DFT results

Bi2Pd4InSb (#44) by PET-MAD-S 1.6 (machine-learned potential) → volume 22 Å³/atom
tetragonal yttrium dicarbide (#139), S_C center, 10% S by WC → density of states within about 0.4 eV of the Fermi level 0.230 states/eV per atom
(1 0 0)-oriented ordered InP0.6Sb0.4 surface (#5), 19.4 Å film by DFT (PBEsol) → ionization potential 4.4 eV
BiAu7 (#225), neutral Va_Au center (next to 10 Au and 2 Bi), 32-atom cell by HSE06 hybrid DFT → density of states within about 0.4 eV of the Fermi level 0.287 states/eV per atom
MnGeTe3 (R-3) by HSE12 → largest spin moment on one atom 4.499 μB
BiBa2KO5 (#71) by DFT (PBEsol) → shear modulus (Hill average) 25.82 GPa, Young's modulus (Hill average) 69.51 GPa, Poisson's ratio (Hill average) 0.346, longitudinal speed of sound in a polycrystal 4.278 km/s, transverse speed of sound in a polycrystal 2.075 km/s
Au2Mg2Ca (#10), Ni_Au center, 1 in 12 by r2SCAN meta-GGA → density of states within about 0.4 eV of the Fermi level 0.442 states/eV per atom
GaHf6Sb2 (#189) by HSE06 hybrid DFT → density of states within about 0.2 eV of the Fermi level 0.256 states/eV per atom
AuCuV (#40) by DFT (PBEsol) → density 12.38 g/cm³, mean distance to the nearest neighbour 2.632 Å, lattice constant a 4.425 Å, lattice constant b 4.702 Å, lattice constant c 8.034 Å, mean distance from Au to its 10 nearest neighbours 2.697 Å
MgNi2In4 (R-3m), (11-20) surface, 10.7 Å film by HSE06 hybrid DFT → work function 4.2 eV
MnAsSe4, neutral Mn vacancy in a sheet, 36-atom cell, from the pure elements by DFT-LDA (remark: doubtful: it includes the strain energy of another functional's geometry) → formation energy 3.8 eV
AlInS3 (#36), 2D sheet, 1 layer by TM (remark: doubtful: it includes the strain energy of another functional's geometry) → formation energy -0.9 eV/atom
NiCu2Si (I-4m2) by MS-B86bl (remark: doubtful: it includes the strain energy of another functional's geometry) → formation energy -0.2 eV/atom
Ge6SnSe8 (#148) by r²SCAN+rVV10 → formation energy -0.2 eV/atom
CaTi2N3 (Immm), (010) surface, 8.3 Å film by DFT-LDA (remark: doubtful: it includes the strain energy of another functional's geometry) → surface energy 1.6 J/m2
B2 osmium monosilicide, neutral Va_Os center, 32-atom cell by HSE12s → density of states within about 0.4 eV of the Fermi level 0.155 states/eV per atom
(0 0 1)-oriented PtTa8 surface (#69), 20.5 Å film by HSE03 → theoretical band gap 0.0 eV
Zr3N2S (#194), Se_S center, 1 in 6 by DFT-LDA → density of states within about 0.4 eV of the Fermi level 0.305 states/eV per atom
Ga2SeS, I substituting for Se in a sheet, 1 in 8 by DFT (PBEsol) → substitution energy 1.6 eV
Al7Cu (#225), Ag_Cu center, 25% Ag by HSEsol (remark: doubtful: the k-mesh, or the interpolation on it, may be too coarse) → density of states within about 0.4 eV of the Fermi level 0.304 states/eV per atom
RhMnZr2, film, in (110) orientation,, about 11 Å thick, with Ti for the outermost Mn by r2SCAN meta-GGA (remark: doubtful) → work function 4.0 eV
Na3Sr2CaSb2Bi (Amm2) by PET-OMat-S (machine-learned potential) → shear modulus (Hill average) 20.30 GPa, Young's modulus (Hill average) 49.19 GPa, Poisson's ratio (Hill average) 0.211, longitudinal speed of sound in a polycrystal 3.607 km/s, transverse speed of sound in a polycrystal 2.182 km/s, elastic Debye temperature 226.4 K
AuAgMg2O4 (#65) by DFT (PBEsol) → volume 12 Å³/atom
MoAl2O6 (#136) by HSE12s → theoretical smallest direct gap 2.489 eV